First-principles data

Crystal	Space group	Case	Functional	Theoretical Eg [eV]
Sn₈Si₇C	No. 160	pressure: 1 GPa	SCAN	0.0